interstitial H in non-crystalline In-Zn oxide of metal ratio In:Zn = 1:5, 150-atom sample no. 4, Fermi level at the conduction band minimum, against ½H2
functional: HSE06
remark: a learned potential made the glass; the activation energy is too high, to judge by measurements
formation energy of the most stable site plus percolation barrier for migration, charge +1: -0.05 eV

interstitial H in amorphous In-Ga-Mg oxide (In:Ga:Mg = 1:1:1), 154-atom sample no. 4, Fermi level at the conduction band minimum, against ½H2
functional: r2SCAN
remark: a learned potential made the glass; the activation energy is too high, to judge by measurements on In-Ga-Zn oxides
formation energy of the most stable site plus percolation barrier for migration, charge +1: 0.51 eV

interstitial H in amorphous In-Sn oxide (In:Sn = 5:1), 155-atom sample no. 3, Fermi level at the conduction band minimum, against ½H2
functional: r2SCAN
remark: a learned potential made the glass; the activation energy is too high, to judge by measurements on In-Ga-Zn oxides
formation energy of the most stable site plus percolation barrier for migration, charge +1: -0.43 eV

interstitial H in non-crystalline In-Si oxide of metal ratio In:Si = 5:1, 155-atom sample no. 3, Fermi level at the conduction band minimum, against ½H2
functional: HSE06
remark: a learned potential made the glass; the activation energy is too high, to judge by measurements on In-Ga-Zn oxides
formation energy of the most stable site plus percolation barrier for migration, charge +1: 0.15 eV

interstitial H in amorphous In-Ga-Zn oxide (In:Ga:Zn = 10:1:1), 177-atom sample no. 1, Fermi level at the conduction band minimum, against ½H2
functional: HSE06 (relaxed in HSE06)
remark: a learned potential made the glass; the activation energy is too high, to judge by measurements
formation energy of the most stable site plus percolation barrier for migration, charge +1: -0.16 eV

interstitial H in non-crystalline In-Hf oxide of metal ratio In:Hf = 5:1, mean over samples, Fermi level at the conduction band minimum, against ½H2
functional: DD-PBE0
remark: a learned potential made the glass; the activation energy is too high, to judge by measurements on In-Ga-Zn oxides
formation energy of the most stable site plus percolation barrier for migration, charge +1: 0.56 eV

interstitial H in amorphous In-Si-Zn oxide (In:Si:Zn = 3:1:2), 145-atom sample no. 6, Fermi level at the conduction band minimum, against ½H2
functional: r2SCAN
remark: a learned potential made the glass; the activation energy is too high, to judge by measurements on In-Ga-Zn oxides
formation energy of the most stable site plus percolation barrier for migration, charge +1: 0.11 eV